Computed values

4H-SiC (P63mc), complex of oxygen in an interstitial position and a titanium-for-silicon substitution, 4H polytype, charge 0, Cs symmetry, local vibrational mode: the 2nd highest of 2, in a phonon gap by r²SCAN (remark: the structure may be metastable in r2SCAN) => kinetic energy fraction of the mode localized on a C neighbor at 1.40 Å from the defect O 0.43, kinetic energy distribution (KED) fraction for the O atom in the defect 0.18, kinetic energy fraction of the mode localized on a Ti neighbor at 1.90 Å from the defect O 0.11, fractional contribution of a nearby silicon atom to the kinetic energy of the mode (greater of 2 such contributions) 0.07, fraction of the mode's kinetic energy on a nearby Si atom (smaller contribution of 2 such atoms) 0.06
monoclinic HfO2, complex of nitrogen in an interstitial position and nitrogen in an interstitial position, charge 0, C1 symmetry, local vibrational mode: the only one, mainly a stretch of N-N by r²SCAN => E_kin(atom)/E_kin(mode) for the other of the two N atoms in the defect 0.50, mode kinetic energy fraction on one of the two defect N atoms 0.50
Si-I, complex of cobalt in an interstitial position and a substitutional carbon impurity, charge 0, C2v symmetry, local vibrational mode: the highest of 3 found about its light atoms by r²SCAN (remark: further local modes may be missing) => kinetic energy distribution (KED) fraction for the C atom in the defect 0.82, kinetic energy fraction of the mode localized on a Si neighbor at 1.98 Å from the defect C 0.09, fraction of the mode's kinetic energy on a Si atom 1.99 Å from the defect's C atom (larger fraction of 2 such atoms) 0.03, squared amplitude of the normalised mass-weighted eigenvector on a Si atom 1.99 Å from the defect C, smaller of 2 such values 0.03, angle between ⟨111⟩ and the displacement of the defect C atom 17 °
hexagonal GaN, complex of a nitrogen interstitial and an aluminum-for-gallium substitution, charge -1, C1 symmetry, local vibrational mode: the 2nd highest of 8 by r²SCAN => kinetic energy distribution (KED) fraction for the N atom in the defect 0.41, squared amplitude of the normalized mass-weighted eigenvector on one N atom at a distance of 1.49 Å from the defect N 0.28, fraction of the mode's kinetic energy on one N atom 1.93 Å from the defect Al atom 0.17, kinetic energy distribution (KED) fraction for the Al atom in the defect 0.03, angle of the mode eigenvector to the crystallographic c axis at the defect's nitrogen atom 51 °
α-quartz SiO2 (P3221), P on Si's site next to interstitial H, charge 0, C1 symmetry, local vibrational mode: the 5th highest of 6, mainly a stretch of O-P, in a phonon gap by r²SCAN => normalised kinetic energy distribution (KED) weight of the Si atom contributing 3rd most to the mode out of 3 nearby 0.02